Calculated properties

Task: estimate the PET-OMAD-S (machine-learned potential) result for ordered Zr0.2Ti0.8N in No. 71.
Answer: ΔHf -1.9 eV per atom

Task: estimate the PBE+D3(BJ) result for CuGaI4 in No. 10.
Answer: ΔHf -0.6 eV per atom